According to DFT (r2SCAN), YCr2O6 [P-31m, no. 162] has a maximum atomic magnetic moment μ_max of 1.48 μ_B, a μ_0M_s of 0.35 T, a magnitude of the spin polarization at the Fermi level of 100 % and an energy of the lowest non-ferromagnetic order relative to the ferromagnetic state of 30 meV per magnetic atom. At the DFT (r2SCAN) level, TiNiAl [Cmcm] shows a bulk modulus B0 of 149 GPa. According to hybrid DFT (HSE06), OsBrF5 [P4/n] has an electronic band gap at the HSE06 level of 0.26 eV. According to DFT (r2SCAN), Co3Ru [P63/mmc, no. 194] has a magnetization M of 1.63 μB/atom.